{"formula": "bare copper(111)", "case": "butylamine adsorbed, 0.88 nm² cell", "xc": "transition-state theory on optB88-vdW//r2SCAN+rVV10", "remark": "not checked against measurements", "Arrhenius parameter E_a of molecular desorption at 250 °C [eV]": 1.00, "log10 of the molecular desorption rate constant in s⁻¹ at 150 °C": 5.5, "log10 of the molecular desorption rate constant in s⁻¹ at 250 °C": 7.8, "log10 of the molecular desorption rate constant in s⁻¹ at 350 °C": 9.3, "log10 of the molecular desorption rate constant in s⁻¹ at 450 °C": 10.4}
{"formula": "bilayer of a-SiO2 on top of a-InGaZnO4", "case": "O vacancy with added H (charge +2; spin moment 1 μB; 1.4 Å into the amorphous InGaZnO4 from the interface; nearest its centre are H at 0.0 Å, O at 1.0 Å and O at 2.5 Å) in a stack", "xc": "PBEsol on HSE06 geometries", "remark": "atoms' shifts narrowly missed their lab check; one small model of the interface; includes a wider rearrangement of the stack; atoms move off their sites; the passivant doesn't stay bonded at the defect", "defect-induced initial-state O 1s binding-energy shift for one atom 2.8 Å from the defect center (lower-valued of 2 site types at that distance) [eV]": -0.02, "initial-state O 1s BE shift due to the defect for the atom with the higher of 2 distinct values 2.8 Å from its center [eV]": 0.41, "initial-state Zn 2p XPS shift produced by the defect at a single atomic site 3.1 Å from its center [eV]": -0.01, "initial-state O 1s XPS shift produced by the defect at a single atomic site 3.1 Å from its center [eV]": 0.04, "initial-state Ga 2p XPS shift produced by the defect at a single atomic site 3.2 Å from its center [eV]": 0.25, "defect-induced initial-state O 1s binding-energy shift for one atom 3.3 Å from the defect center (lower-valued of 2 site types at that distance) [eV]": 0.37}
{"formula": "gaseous InI2", "case": "name: indium diiodide", "xc": "PBE0-D3(BJ)//ωB97X-D3(BJ)", "remark": "not checked against measurements", "ionisation energy (vertical) [eV]": 8.06, "IP_ad [eV]": 7.41, "EA (adiabatic) [eV]": 3.19}
{"formula": "thermal ALD of CoSi2 on Si-terminated CoSi2(111) from Co(EtCp)2, then SiH4, then H2", "case": "doses: 10 Pa for 2 s then 100 Pa for 10 s then 100 Pa for 10 s, with 5 s purges", "xc": "a mean-field microkinetic model on optB88-vdW//rev-vdW-DF2 (worse than guessing on published processes)", "remark": "this model missed its lab check; growth from the precursor alone may be false; the model has no sink for the precursor's carbon, so any that stays limits growth; self-limited growth, with solid C favoured; growth that counts as self-limited may still rise with the dose", "net per-cycle Co growth at 400 °C [atoms/nm²]": 4.5, "net per-cycle Si growth at 400 °C [atoms/nm²]": 8.9}
{"formula": "beta-silicon nitride", "case": "Au replacing Si, with the pure elements as reservoirs", "xc": "r2SCAN with HSE06 band edges", "remark": "not converged with the cell's size; not checked against measurements", "formation energy with the Fermi level at midgap [eV]": 9.06, "most stable charge state with the Fermi level at midgap [e]": -2}
{"formula": "hexagonal Pd2As", "case": "r2SCAN structure", "xc": "GGA-PBEsol", "average Fermi velocity [×10⁵ m/s]": 4.53}
{"formula": "O vacancy close to the o-Hf0.5Zr0.5O2(100)/a-SiO2 heterointerface", "case": "0.7 Å into the orthorhombic Hf0.5Zr0.5O2 from interface 1, total charge +2, reaction: H in the O vacancy + H on a nearby anion → the vacancy + H2", "xc": "r2SCAN + transition-state theory with a kT/h prefactor", "remark": "one path at one site in one model; not checked against measurements", "log10 k_f (k_f in s⁻¹, ZPE-corrected) at 125 °C": 1.2, "log10 k_f (k_f in s⁻¹, ZPE-corrected) at 400 °C": 6.2, "zero-point-corrected log10 of the reverse reaction rate in s⁻¹ at 125 °C": 10.5, "zero-point-corrected log10 of the reverse reaction rate in s⁻¹ at 400 °C": 11.7}
{"formula": "SiCl on Si-precovered Mo(110) (16.9 Si/nm²)", "case": "1.12 nm² cell", "xc": "optB88-vdW//rev-vdW-DF2", "remark": "the same calculation in rev-vdW-DF2 missed its lab check on clean surfaces; the surface itself rearranges; an adsorbed state may be short-lived", "ΔΔE_ads vs. clean surface (positive = weaker binding) [eV]": 1.30}
{"formula": "Si(100)-(2×1)-H phase with all dimers doubly occupied as H–Si–Si–H", "case": "band of the Si-H stretch of SiH bonded to three Si (one mode per cell) at the reacting site before the step Si-H* + AlMe3 → Si-AlMe2* + CH4, 1.2 nm² cell", "xc": "GGA-PBEsol", "band position (harmonic approximation) [cm^-1]": 2095}
{"formula": "isolated system of one neutral barium atom and one neutral osmium atom", "case": "lowest electronic state found, relative to the separate atoms", "xc": "scalar-relativistic PBE0", "remark": "not checked against measurements", "V(r = 0.4 Å) [eV]": 8871.3, "V(r = 0.45 Å) [eV]": 6168.6, "V(r = 0.5 Å) [eV]": 4443.7, "V(r = 0.6 Å) [eV]": 2457.1, "V(r = 0.7 Å) [eV]": 1412.5, "V(r = 0.8 Å) [eV]": 841.1}
{"formula": "SiH3F* dissociation to SiH2F* + H* on Si-terminated PtSi(011) (cell axes ordered b < a < c)", "xc": "r2SCAN+rVV10//rev-vdW-DF2", "remark": "not checked against measurements", "reaction energy with each species adsorbed separately [eV]": -1.56}
{"formula": "gaseous YHCl2⁻", "case": "doublet, anion of: dichlorohydridoyttrium", "xc": "ωB97X-D3(BJ)", "ω_1 (harmonic, 6 modes in ascending order) [cm^-1]": 72, "ω_2 (harmonic, 6 modes in ascending order) [cm^-1]": 236, "ω_3 (harmonic, 6 modes in ascending order) [cm^-1]": 307, "ω_4 (harmonic, 6 modes in ascending order) [cm^-1]": 311, "ω_5 (harmonic, 6 modes in ascending order) [cm^-1]": 394, "ω_6 (harmonic, 6 modes in ascending order) [cm^-1]": 1321}
{"formula": "substrate-free ZrO2 film 6 cation layers thick, cut parallel to the (101) plane of the tetragonal P42/nmc crystal", "case": "indexed on a 3.6 × 3.6 × 5.2 Å cell, 1×2 cell, bare", "xc": "r2SCAN+rVV10", "remark": "not checked against measurements", "⟨q_Bader⟩ of cations in cation layer 1 (surface layer = 1, average of both faces) [e]": 2.66, "⟨q_Bader⟩ of cations in cation layer 2 (surface layer = 1, average of both faces) [e]": 2.69, "⟨q_Bader⟩ of cations in cation layer 3 (surface layer = 1, average of both faces) [e]": 2.69}
{"formula": "gas-phase reaction Sn(NH2)2(NMe2)2 → Sn(NH2)(NMe2)2 + NH2", "xc": "a collision-limit estimate on CCSD(T)//PBE0-D3(BJ)", "remark": "not checked against measurements", "log10(k∞,max/s⁻¹) at 200 °C": -14.3, "log10(k∞,max/s⁻¹) at 300 °C": -8.5, "log10(k∞,max/s⁻¹) at 400 °C": -4.5}
{"formula": "amorphous InGaZnO4 quenched at 270 K/ps", "case": "O atom (bonded to 2 In, 1 Ga and 1 Zn; 2.61 Å from the defect) at an O vacancy holding two H (charge 0; as two H on metals; the missing O was bonded to 2 Ga and 1 Zn; nearest metals Zn at 1.8 Å, Ga at 2.0 Å, Ga at 2.2 Å, In at 3.6 Å and Zn at 3.7 Å)", "xc": "HSE06 on r2SCAN geometries", "remark": "such values missed their lab check; a learned potential made the glass; includes a lasting rearrangement of the glass", "C_Q(¹⁷O) [MHz]": 2.69}
{"formula": "monoclinic HfO2", "sg": "P21/c", "case": "interstitial Ta, charge +2, spin 1/2, about C1 symmetry, nucleus: Ta with 7 O at 2.07 to 2.39 Å and 2 Hf at 2.54 to 2.76 Å, part of the defect and with the most spin", "xc": "r2SCAN on HSE06 geometries", "N↑ − N↓ in the atom's Voronoi cell [electrons]": 0.489}
{"formula": "amorphous InGaZnO_x (In/Ga/Zn molar ratio 3/1/2)", "case": "O atom (bonded to 3 In at 2.10 to 2.22 Å), defect-free, quenched sample 5", "xc": "HSE06 on r2SCAN geometries", "remark": "such values missed their lab check; a learned potential made the glass", "C_Q(¹⁷O) [MHz]": 5.92}
{"formula": "ordered Ge0.25Si0.75", "sg": "No. 115", "case": "Co replacing Ge, an ordered alloy", "xc": "DD-RSH-CAM", "Co–Si nearest-neighbour bond length for charge 0 [angstrom]": 2.44, "Co displacement from the ideal lattice site, charge state 0 [angstrom]": 0.02, "Co–Si nearest-neighbour bond length for charge -1 [angstrom]": 2.40, "Co displacement from the ideal lattice site, charge state -1 [angstrom]": 0.01}
{"formula": "amorphous gallium zinc oxide with an atomic Ga:Zn ratio of 2:1", "case": "H atom (neighbours Zn at 1.77 Å (which has 4 O), Ga at 1.95 Å (4 O); nearest O at 2.10 and 2.25 Å) with the most spin in its sphere at an O vacancy holding two H (charge +1; as two H on metals; the missing O was bonded to 2 Ga and 2 Zn; nearest metals Ga at 2.2 Å, Zn at 2.4 Å, Ga at 2.4 Å, Zn at 2.6 Å and Ga at 3.6 Å)", "xc": "LAK on r2SCAN geometries", "remark": "a learned potential made the glass; this form is never the stable one in HSE06", "Fermi contact term of the ¹H hyperfine interaction [MHz]": 858, "smallest-magnitude principal value of the ¹H hyperfine tensor [MHz]": 854, "¹H hyperfine coupling tensor principal component (intermediate in magnitude) [MHz]": 858, "¹H hyperfine coupling tensor principal component (largest in magnitude) [MHz]": 861}
{"formula": "t-Hf0.5Zr0.5O2:Gd (P42/nmc) with 6.25% Gd on the cation sublattice and 1.56% charge-compensating V_O on the O sublattice", "case": "clamped to the polar phase's (111) plane at -3% biaxial strain, in its own lowest orientation, one quasi-random Hf15Zr15Gd2O63 cell", "xc": "r2SCAN+rVV10", "remark": "this method missed its lab check; the tetragonal cell is distorted, and is tetragonal only on average", "mean static relative permittivity at constant strain": 26.5, "static κ normal to the film at fixed strain, fourfold axis about 55° off the film normal": 26.8, "minimum principal static dielectric constant (clamped, constant strain)": 19.0, "intermediate principal component of the static permittivity tensor (clamped)": 26.9, "largest principal low-frequency dielectric constant, clamped (fixed strain)": 33.7}
{"formula": "isolated neutral Nb–Nb diatomic system", "case": "lowest electronic state found, relative to the separate atoms", "xc": "scalar-relativistic LDA", "remark": "not checked against measurements", "V(r = 0.7 Å) [eV]": 814.6, "V(r = 0.8 Å) [eV]": 496.5, "V(r = 0.9 Å) [eV]": 298.9, "V(r = 1 Å) [eV]": 177.9, "V(r = 1.1 Å) [eV]": 105.1, "V(r = 1.2 Å) [eV]": 60.84}
{"formula": "Σ3 (110) twist grain boundary in bcc V", "xc": "r2SCAN + Landauer transport", "remark": "this method missed its lab check; may be that of a magnetically ordered state, which other functionals don't give; its magnetic state is unsure; may not be converged", "specific resistance for spin-up electrons [fΩ m²]": 3.98, "spin-down specific resistance [fΩ m²]": 4.00}
{"formula": "Ru(0001), with a full layer of H in fcc hollows", "case": "N atom (bonded to 3 Ru of the surface) of adsorbed atomic N, coverage 0.99 per nm²", "xc": "r2SCAN on r2SCAN+rVV10 geometries", "remark": "at best metastable, as a reacted form is lower; a bond of the surface opens", "N Bader charge (ground state) [e]": -0.73, "Q_Bader of N (final state, incl. core-hole charge) [e]": -0.84, "adsorbate Bader electron gain in the core-hole state (overstates charge transfer)": 1.11}
{"formula": "ZrO2 (polar orthorhombic Pca2₁) doped with Sr on 3.12% of the cation sublattice and charge-balanced by vacancies on 1.56% of O sites", "case": "(111) film at 0% biaxial strain, one quasi-random Zr31SrO63 cell", "xc": "r2SCAN+rVV10", "volume/cation [Å3]": 34.15, "mean polar displacement of the anions from their fluorite sites [angstrom]": 0.281, "σ_∥ (mean in-plane stress, tensile positive) [GPa]": 0.0}
{"formula": "amorphous gallium zinc oxide with an atomic Ga:Zn ratio of 1:2", "case": "O vacancy holding one H (charge 0; as H on metal; the missing O was bonded to 3 Ga; nearest metals Ga at 1.7 Å, Ga at 1.9 Å, Ga at 2.1 Å, Zn at 2.6 Å and Zn at 3.4 Å)", "xc": "HSE", "remark": "not checked against measurements; a learned potential made the glass; it may ionize in a larger cell", "energy above the average of the two neighbouring charge states (positive values indicate a form that is never stable) [eV]": 0.52}
{"formula": "gaseous CBr2I", "case": "name: dibromoiodomethyl radical", "xc": "binary-encounter-Bethe (BEB) theory on Hartree-Fock orbitals with an ωB97M-V threshold", "remark": "not checked against measurements", "total cross section for ionization by electron impact at 50 eV [Å²]": 14.2, "total cross section for ionization by electron impact at 70 eV [Å²]": 14.4, "total cross section for ionization by electron impact at 100 eV [Å²]": 13.4, "total cross section for ionization by electron impact at 200 eV [Å²]": 10.0, "total cross section for ionization by electron impact at 500 eV [Å²]": 5.59, "total cross section for ionization by electron impact at 1000 eV [Å²]": 3.32}
{"formula": "CH2C* dissociation to CH2* + C* on C49-TiSi2(021) (Si termination, a < c < b setting)", "xc": "r2SCAN+rVV10//rev-vdW-DF2", "remark": "the same calculation in rev-vdW-DF2 missed its lab check", "activation energy from the adsorbed reactant [eV]": 1.03}
{"formula": "isolated system of one neutral manganese atom and one neutral molybdenum atom", "case": "lowest electronic state found, head-on collision, by centre-of-mass energy", "xc": "scalar-relativistic LDA", "remark": "not checked against measurements", "distance of closest approach at 1 eV [angstrom]": 1.467, "distance of closest approach at 3 eV [angstrom]": 1.424, "distance of closest approach at 10 eV [angstrom]": 1.327, "distance of closest approach at 30 eV [angstrom]": 1.185, "distance of closest approach at 100 eV [angstrom]": 0.983, "distance of closest approach at 300 eV [angstrom]": 0.791}
{"formula": "t-HfO2:Al (P42/nmc) with 12.5% Al on the cation sublattice and 3.12% charge-compensating V_O on the O sublattice", "case": "clamped to the polar phase's (111) plane at +2% biaxial strain, in its own lowest orientation, one quasi-random Hf28Al4O62 cell", "xc": "r2SCAN+rVV10", "remark": "not checked against measurements; the tetragonal cell is distorted, and is tetragonal only on average", "mean high-frequency relative permittivity": 4.44}
{"formula": "monoclinic gallium(III) oxide", "case": "Au interstitial defect, with the pure elements as reservoirs", "xc": "r2SCAN with HSE06 band edges", "remark": "a lower state may be missing; not checked against measurements", "formation energy with the Fermi level at midgap [eV]": 4.15, "most stable charge state with the Fermi level at midgap [e]": 1}
{"formula": "CaTiO3 perovskite with 2 Ta on Ti sites and 1 calcium vacancy per 8 f.u.", "case": "lowest arrangement found, stress-free, space group P1", "xc": "r2SCAN+rVV10", "remark": "not checked against measurements", "average length of the bonds to calcium [angstrom]": 2.465, "minimum bond length around Ca [angstrom]": 2.322, "effective coordination number of Ca": 7.7, "maximum deviation of calcium from its ideal crystallographic position [angstrom]": 0.36, "average length of the bonds to tantalum [angstrom]": 1.976, "minimum bond length around Ta [angstrom]": 1.909}
{"formula": "Ba-doped antipolar orthorhombic Pbca ZrO2 with 3.12% Ba on the cation sites and 1.56% charge-compensating O vacancies on the O sites", "case": "clamped to the polar phase's (001) plane at +2% biaxial strain, in its own lowest orientation, one quasi-random Zr31BaO63 cell", "xc": "r2SCAN+rVV10", "remark": "not checked against measurements", "energy difference from the polar Pca2_1 film, E − E_film(Pca2_1) [meV per formula unit]": -26.8}